Calculated properties

With SevenNet-0 (machine-learned potential), we obtain for tetragonal TiNbO4 (I41/a, No. 88) a c11 of 304.2 GPa, a c12 of 152.4 GPa, a c13 of 113.2 GPa, a c33 of 248.4 GPa and a c44 of 25.00 GPa. Calculations on monoclinic TaW6Mo (P2/m, No. 10) (+2% biaxial strain in the (001) plane) with PET-OMAD-S (machine-learned potential) yield a cell volume per atom of 16 Å³ per atom. With DFT (PBEsol), we obtain for orthorhombic CuTaTe3 (Amm2, No. 38) a DOS within ~0.2 eV of EF of 0.604 states/eV per atom. With DFT (r2SCAN), we obtain for tetragonal Hf2TiP2O (I4/mmm, No. 139) a DOS within ~0.2 eV of EF of 0.680 states/eV per atom. With DFT (PBE), we obtain for rhombohedral PtCoOSe (R3m, No. 160) (-1.5% uniaxial strain along [11-20]) an average vF of 3.101 10⁵ m/s, a strain energy per atom of 1.134 meV atom⁻¹ and a tension-positive uniaxial stress of -1.653 GPa. Calculations on tetragonal ScGaAlN3 (I4mm, No. 107) (-1% biaxial strain in the (001) plane) with CHGNet 0.3.0+D3(BJ) (machine-learned potential) yield a strain energy per atom of 1.303 meV atom⁻¹ and a mean in-plane stress σ∥ (positive = tensile) of -2.395 GPa. With DFT-LDA, we obtain for VZn2Al (P4/mmm) (-2% biaxial strain in the (100) plane) a frequency of the lowest Γ-point optical mode (negative values denote imaginary frequencies) of 176.7 cm-1. With SevenNet-l3i5 (machine-learned potential), we obtain for trigonal Si2HfCN2 (P3m1, No. 156) a frequency of the lowest Γ-point optical mode (negative values denote imaginary frequencies) of -191.9 cm-1. Calculations on tetragonal YTiAl2O6 (I-42m, No. 121) (on the lattice of YLuAl2O6) with rVV10+U yield a net magnetic moment μ of 0.1 μB/atom. With BLYP, we obtain for orthorhombic WGeSi (Fdd2, No. 43) (remark: doubtful: it includes the strain energy of another functional's geometry) a ΔEf of 0.4 eV/atom. Calculations on tetragonal HfSe2 (P42/nmc, No. 137) (at 1 GPa) with DFT (PBE) yield an a-axis length of 4.594 angstrom, a c lattice constant of 6.718 angstrom, a density ρ of 7.882 g/cm³, a mean nearest-neighbor separation of 2.667 angstrom, a shortest center-to-vertex distance in the Hf coordination polyhedron of 2.667 angstrom and a longest Hf–X distance (X = first-shell neighbor) of 2.667 angstrom. Experiment gives HfSe2 (P-3m1) at ambient pressure a density of 7.46 g/cm³. With BLYP, we obtain for orthorhombic Ti2W5 (Fmmm, No. 69) a cell volume per atom of 17 Å³ per atom.